a-SiO2 slab with 4.1 surface OH per nm², reaction imidazole → N2C3H3* + H* (by N-H scission, opening one of the surface's Si-O bonds), surface cell area 1.45 nm² | r2SCAN+rVV10 (remark: one patch of a glass that a learned potential made; the slab has a lower form) | H-O distance at the transition state (a bond that the reaction forms) 1.47 Å | N-Si distance at the transition state (a bond that the reaction forms) 1.77 Å | N-H distance at the transition state (a bond that the reaction breaks) 1.13 Å | O-Si distance at the transition state (a bond that the reaction breaks) 3.95 Å | lower bound on the transition state's imaginary frequency 881 cm-1
a-Al2O3 slab with 7.2 surface OH per nm², reaction OH* + HCOOH → O2CH* + H2O, surface cell area 1.11 nm² | r2SCAN+rVV10 (remark: one patch of a glass that a learned potential made; the slab has a lower form) | H-O distance at the transition state (a bond that the reaction forms) 0.98 Å | Al-O distance at the transition state (a bond that the reaction forms) 2.47 Å | O-H distance at the transition state (a bond that the reaction breaks) 1.85 Å | Al-O distance at the transition state (a bond that the reaction breaks) 1.91 Å | lower bound on the transition state's imaginary frequency 128 cm-1